Computed values

Ag6MgF12 in R-3, neutral Ag vacancy defect, Ag-rich conditions by r2SCAN+rVV10 -> formation enthalpy 1.72 eV
AgBiI4 in Imma, neutral Bi vacancy, Bi-rich by r²SCAN -> formation enthalpy 1.70 eV
Hf6In2N in Fm-3m, neutral N vacancy, N-rich by r²SCAN -> formation enthalpy 3.36 eV
TaMnPt2 in P4/mmm, neutral Mn vacancy defect, Mn-rich conditions by r²SCAN -> formation enthalpy 2.24 eV
Hf4NbC5 in R-3m, neutral C vacancy, C-rich by r²SCAN -> formation enthalpy 0.72 eV
CaNiRuGe2 in I-4m2, neutral Ru vacancy defect, Ru-rich conditions by r²SCAN -> formation enthalpy 0.83 eV
Tm3CdN in Pm-3m, neutral N vacancy defect, N-rich conditions by r²SCAN -> formation enthalpy 4.84 eV
Sc3AlN in Pm-3m, neutral N vacancy, N-rich by r²SCAN -> formation enthalpy 5.35 eV
hafnium germanate in I41/amd, neutral O vacancy defect, O-rich conditions by HSE06 -> formation enthalpy 3.92 eV
Cs2CdSe2 in Ibam, neutral Se vacancy defect, Se-rich conditions by HSE06 -> formation enthalpy 3.07 eV
Na2CdGeS4 in Pmn21, neutral S vacancy defect, S-rich conditions by HSE06 -> formation enthalpy 1.97 eV
NaBa2Cu3S5 in C2/m, neutral Cu vacancy defect, Cu-rich conditions by r²SCAN -> formation enthalpy 0.14 eV
LaCuSbO in P4/nmm, neutral O vacancy defect, O-rich conditions by r²SCAN -> formation enthalpy 4.98 eV
Rb3AuSn4 in Pmmn, neutral Sn vacancy, Sn-rich by r2SCAN+rVV10 -> formation enthalpy 1.61 eV
α-gallium oxide, neutral O vacancy defect, O-rich conditions by r²SCAN -> formation enthalpy 5.25 eV
Mn4N3 in I4/mmm, neutral N vacancy defect, N-rich conditions by r²SCAN -> formation enthalpy 0.73 eV
Y2HfN3 in P-3m1, neutral N vacancy, N-rich by r²SCAN -> formation enthalpy 4.44 eV
ZnMnTi2O6 in R3, neutral O vacancy defect, O-rich conditions by r2SCAN+U -> formation enthalpy 5.59 eV
Mg2HgF6 in P42/mnm, neutral F vacancy, F-rich by r2SCAN+rVV10 -> formation enthalpy 4.40 eV
RbMgAuS2 in Cmme, neutral S vacancy defect, S-rich conditions by r²SCAN -> formation enthalpy 2.53 eV
Zr3O4Te2 in I4/mmm, neutral O vacancy defect, O-rich conditions by r²SCAN -> formation enthalpy 5.62 eV
orthorhombic CaVO3 in Pnma, neutral vanadium vacancy defect, V-rich conditions by r2SCAN+U -> formation enthalpy 5.05 eV
KLuW2O8 in C2/c, neutral O vacancy, O-rich by r²SCAN -> formation enthalpy 5.55 eV
Ge5Te6 in R-3m, neutral Ge vacancy defect, Ge-rich conditions by r²SCAN -> formation enthalpy 0.45 eV